Computed values

| compound | system | functional | remark | relative stability of substitutional B (energy above the lowest-energy B state there) [eV] | ΔE(B_i) relative to the most stable B state there [eV] |
|---|---|---|---|---|---|
| boron diffusion along the CSL heterointerface of Cu(111) and β-phase Si3N4(0001) | matched at 9:1 surface cells, rotated by 0°, Si3N4 strained by -0.3% and -0.3% | RPBE | the same calculation in r2SCAN missed its lab check; an idealized interface | 0.26 | 0.00 |
| boron diffusion in the Ir lattice | - | DFT (PBEsol) | the same calculation in r2SCAN missed its lab check | 0.79 | 0.00 |